Simulation summary

Ti2CS MAX phase, face: (0 0 1), rich: S | r2SCAN+rVV10 | surface energy of the lowest termination of (001) at the S-rich limit: 1.17 J/m² | work function of the lowest termination of (001) at the S-rich limit: 5.76 eV